Computed values

NaLaTi2O6 (#225); PBE; Poisson's ratio (Hill average) 0.264; longitudinal speed of sound in a polycrystal 7.970 km/s; transverse speed of sound in a polycrystal 4.512 km/s; elastic Debye temperature 655.0 K
Ag; PBE; Poisson's ratio (Hill average) 0.363; longitudinal speed of sound in a polycrystal 3.574 km/s; transverse speed of sound in a polycrystal 1.655 km/s; elastic Debye temperature 212.5 K; vs experiment: Poisson's ratio 0.38 (298 K), longitudinal speed of sound 3.6 km/s (isotropic), transverse speed of sound 1.59 km/s (293 K, isotropic solid), Debye temperature 216 K (from elastic constants, from measured elastic constants)